Within r²SCAN+rVV10, a C atom (bonded to 2 O and C) of intact adsorbed EtCOOH on bare, unpassivated (101) surface of the anatase polymorph of TiO2 (coverage 0.86 × 10¹⁴ cm⁻²) is found to have a minimum C–O bond length of 1.24 Å, a longest C–O bond length of 1.30 Å, a C-C bond distance of 1.50 Å and a height along the surface normal, measured from the adsorbate-free slab's topmost heavy atom of 2.0 Å.
Within r²SCAN+rVV10, a C atom (bonded to 2 O and C, and to O and La of the surface) of intact adsorbed acetic acid on bare hexagonal La2O3(0001) (coverage 0.83 per nm²) (remark: at best metastable, as a reacted form is lower) is found to have a minimum C–O bond length of 1.35 Å, a longest C–O bond length of 1.48 Å, a C-C bond distance of 1.52 Å, an interatomic distance of the C-O bond (adsorbate to substrate) of 1.42 Å, an interatomic distance of the C-La bond (adsorbate to substrate) of 3.01 Å and a height along the surface normal, measured from the adsorbate-free slab's topmost heavy atom of 1.5 Å.